{"compound": "tetragonal CaRh₂GaSi", "space_group": "I4mm", "system": "(100) face, thickness t = 8.2 Å", "method": "r²SCAN+D3(BJ)", "workfunction [eV]": 4.2}
{"compound": "Ti8Ta6Al", "space_group": "R-3", "system": "(0001) surface, 11.2 Å film", "method": "HSE06 hybrid DFT", "workfunction [eV]": 3.4}
{"compound": "tetragonal Ti₃Pt₅", "space_group": "P4/mmm", "system": "(110) face, thickness t = 7.0 Å", "method": "HSE06 hybrid DFT", "workfunction [eV]": 4.6}
{"compound": "trigonal CoAg₃Cu₂", "space_group": "P3m1", "system": "(112̄0) face, thickness t = 8.2 Å", "method": "r2SCAN meta-GGA", "workfunction [eV]": 4.2}
{"compound": "Ba3Ca4", "space_group": "I4/mmm", "system": "(001) surface, 15.5 Å film", "method": "BEEF-vdW", "workfunction [eV]": 2.5}
{"compound": "orthorhombic Ti₂NbSn", "space_group": "Cmcm", "system": "(110) face, thickness t = 10.4 Å", "method": "DFT (PBEsol)", "workfunction [eV]": 4.2}
{"compound": "rhombohedral Sr₂IrZn", "space_group": "R3m", "system": "(112̄0) face, thickness t = 6.5 Å", "method": "HSE06 hybrid DFT", "workfunction [eV]": 2.9}
{"compound": "palladium tetrafluoride (PdF₄)", "system": "Co substitutional on Pd (Co_Pd) in a sheet, site fraction 1/4", "method": "r2SCAN meta-GGA", "workfunction [eV]": 9.5}
{"compound": "W2NiP3", "space_group": "C2/m", "system": "(100) surface, 12.1 Å film", "method": "HSE06 hybrid DFT", "workfunction [eV]": 4.7}
{"compound": "TaNb4Si3", "space_group": "I4/mcm", "system": "(101) surface, 9.0 Å film", "method": "HSE06 hybrid DFT", "workfunction [eV]": 4.0}
{"compound": "Cr5Mn", "space_group": "C2/m", "system": "(110) surface, 10.6 Å film", "method": "r2SCAN meta-GGA", "workfunction [eV]": 4.0}
{"compound": "HfTi₂Al₂", "system": "(100)-oriented film, thickness t ≈ 7 Å (ordered-cell indices), Ga substitution at the outermost Al sites", "method": "DFT-LDA", "workfunction [eV]": 4.2}
{"compound": "Mg2Zn3Al2", "system": "(010) film, about 10 Å thick (on the ordered crystal's own axes)", "method": "r2SCAN meta-GGA", "workfunction [eV]": 4.2}
{"compound": "hafnium triselenide (HfSe₃)", "system": "I substitutional on Se (I_Se) (3-fold site) in a sheet, site fraction 1/48", "method": "r²SCAN+D3(BJ)-ATM", "workfunction [eV]": 5.4}
{"compound": "orthorhombic LaCo₂Zn₅", "space_group": "Immm", "system": "(010) face, thickness t = 7.2 Å", "method": "DFT-LDA", "workfunction [eV]": 4.3}
{"compound": "CaNiO3", "space_group": "I4/mcm", "system": "(100) surface, 5.0 Å film", "method": "vdW-DF2", "remark": "doubtful", "workfunction [eV]": 6.1}